DFT results

Si vacancy holding 3 added H near the SiO2-on-Si(001) interface (model 2), depth in Si = 2.7 Å, relative to interface 1; HSE06 hybrid DFT (remark: one site in one model; shallow levels aren't counted; includes a wider rearrangement of the stack); charge state of lowest formation energy with EF at the silicon valence band edge: 1 e; q at EF = E_CBM of Si: 0.00 e